We ran r²SCAN+rVV10 on P63/mmc Ti3Al(0001) on P-4m2 InGaAs2(100) [zincblende (110)] and found that its shortest distance across is 2.41 Å and its interface dipole is -0.254 eV.

We ran r²SCAN+rVV10 on BAs(111)B (F-43m) with an In(101) (I4/mmm) overlayer and found that its shortest distance across is 2.29 Å and its interface dipole is -1.14 eV.

When the CaZn2As2(0001) (P-3m1)/CaGa2As2(20-25) (R-3m) heterojunction is calculated with r²SCAN+rVV10 with HSE06 band edges, the valence offset (film less substrate) is -0.703 eV and the conduction offset (film less substrate) is 0.108 eV.

When the AlxGa1−xN (x = 0.1875)/In0.125Al0.3125Ga0.5625N heterojunction, (10−10) orientation, at the in-plane lattice constant of Al0.1875Ga0.8125N is calculated with HSE06+SOC, the electron barrier from the first layer into the second is -0.212 eV, the calculated first layer's gap is 3.62 eV and the calculated second layer's gap is 3.29 eV.

We ran DFT-r2SCAN on the (101) surface of MgBe2Te3 (Cc, No. 9) and found that its surface energy is 0.37 J/m2.

When SiO2(01-11) (P3_221) with an InP(110) (F-43m) overlayer is calculated with r²SCAN+rVV10, the work of separation is 0.535 J/m², the shortest distance across is 1.64 Å and the interface dipole is -0.371 eV.

We ran r²SCAN+rVV10 on TiSi2(010) (Fddd) with an YZn(111) (Pm-3m) overlayer and found that its work of separation is 3.42 J/m², its shortest distance across is 2.83 Å and its contact potential is -2.18 eV.

In experiments on the interface of AlP with GaP (zincblende), the valence band offset is 0.55 eV (GaP's edge is the higher). We ran HSE06+SOC on AlP/GaP on GaAs0.875P0.125(001) and found that its electron barrier from the first layer into the second is 0.359 eV, its hole barrier from the first layer into the second is -0.615 eV, its calculated first layer's gap is 1.94 eV and its calculated second layer's gap is 1.68 eV.

We ran r²SCAN+rVV10 on Pnma Ni3B(001) on Pmn21 Cu2CdSiSe4(110) (remark: this method failed a lab check: work of separation) and found that its work of separation is 1.79 J/m².

We ran r²SCAN+rVV10 on ZnH8C6O4 (P-1, No. 2) and found that its bulk modulus is 21 GPa.

We ran r²SCAN+rVV10 on Fddd Sc2S3(001) on Pnma Ca2Ge(011) and found that its work of separation is 1.55 J/m², its shortest distance across is 2.62 Å and its interface dipole is 2.26 eV.

When GaAs(110) (F-43m) with a HfN(100) (Fm-3m) overlayer is calculated with r²SCAN+rVV10 (remark: this method failed a lab check: work of separation), the work of separation is 1.66 J/m².